Calculated properties

According to DFT (PBEsol), a substitutional phosphorus impurity at the arsenic site in Nb$_{6}$AlAs (No. 200) (1 in 4) has a unit-cell parameter a of 5.101 Å, an average distance from the dopant site to its 12 nearest neighbors of 2.813 Å and a change in cell volume per atom of -0.576 %.

At the DFT (PBE) level, YGaO$_{3}$ (No. 161) shows an electron effective mass of 0.44 m_e.

According to DFT (r2SCAN), the (11$\bar{2}$0) surface of trigonal LiNbO$_{3}$ (5.1 Å film) has a mean nearest-neighbour distance of 1.851 Å, an extent of the slab's atomic coordinates along the surface normal of 4.754 Å and a smallest interatomic separation of 1.781 Å.

According to hybrid DFT (HSE06), the (11$\bar{2}$0) surface of BaAgAs (No. 194) (9.1 Å film) has a calculated direct gap E$_{g}$,dir of 0.971 eV.

According to MACE-MPA-0 (machine-learned potential), a substitutional sulfur impurity at the phosphorus site (next to 2 Al and 2 Ga) in ordered Ga$_{0.375}$Al$_{0.625}$P (No. 156) (1 in 16) has a substitution energy of -0.35 eV.

At the MACE-MPA-0+D3(BJ) (machine-learned potential) level, SrCaTi2O6 (I-42m) shows a volume per atom of 11.6 Å3/atom.

At the DFT (PBE) level, a (11$\bar{2}$0) surface slab of TiS (about 8 Å thick, with Se for the outermost S) shows a magnetic moment per atom of 0.31 Bohr magnetons per atom.

According to PBE+D3(BJ), neutral interstitial bismuth in ScBi$_{2}$SbTe$_{6}$ (No. 8) (30-atom cell) has a calculated energy of the lowest unoccupied state relative to the highest occupied state of 0.000 eV and a calculated widest gap in the density of states around E$_{F}$ of 0.212 eV.